Simulation summary

When wurtzite GaN with Ca on 12.5% of the cation sites and Ge on 12.5% of the cation sites (stress-free, one quasi-random Ga36Ca6Ge6N48 cell, single domain) is calculated with r2SCAN+rVV10, the clamped-ion contribution to the piezoelectric constant e33 is -0.77 C/m2, the e33^int is 1.65 C/m2 and the clamped-ion elastic stiffness C33 is 409 GPa.
We ran r2SCAN+rVV10 on the polar Pca2₁ phase of Hf0.25Zr0.75O2 with 3.12 cat.% Ti (zero stress, single Zr24Hf7TiO64 SQS, single domain, axis 1 ∥ long axis, axis 3 ∥ P (fluorite reference)) and found that its clamped-ion contribution to the piezoelectric constant e33 is 0.66 C/m2, its e33^int is -2.42 C/m2 and its clamped-ion elastic stiffness C33 is 431 GPa.
When polar orthorhombic (Pca21) HfO2 with V on 12.5% of the cation sites and N on 6.25% of the anion sites (stress-free, one quasi-random Hf28V4O60N4 cell, single domain, axis 1 the long one and 3 along the polarization as counted from fluorite) is calculated with r2SCAN+rVV10, the clamped-ion contribution to the piezoelectric constant e33 is 0.51 C/m2, the e33^int is -2.50 C/m2 and the clamped-ion elastic stiffness C33 is 456 GPa.